We ran ωB97X-D3(BJ) on the transition state of the gas-phase protolysis Ni(CH2CHCH2)Cp + CH3C(O)OH → Ni(CH2CHCH2)(CH3C(O)O) + CpH (along the singlet reaction coordinate) and found that its r(Ni–C) for the bond being broken is 2.19 Å, its Ni-C Mayer bond order (breaking bond) is 0.84, its r(H–O) for the bond being broken is 1.24 Å, its H-O Mayer bond order (breaking bond) is 0.44, its length of the forming Ni–O bond is 1.94 Å and its Mayer bond index for the forming Ni-O bond is 0.47.